Simulation summary

We ran DFT (PBE) on Al2NP (P3m1) (+2.4% uniaxial strain along [1-100], other dimensions held) and found that its calculated band-gap energy is 0.0 eV.
When a 2D sheet of WSSe (+1.6% biaxial strain in its plane) is calculated with DFT (PBE) (remark: doubtful), the IP is 5.7 eV.